First-principles data

compound  method  shortest bond from adsorbate C to surface Ir [Å]  shortest bond from adsorbate N to surface Ir [Å]  C-H bond length within the adsorbate [Å]  longest C-N bond length within the adsorbate [Å]  N-H bond length within the adsorbate [Å]
CH3NHCH2 on the (111) surface of iridium  rev-vdW-DF2  2.10  2.15  1.10  1.50  1.03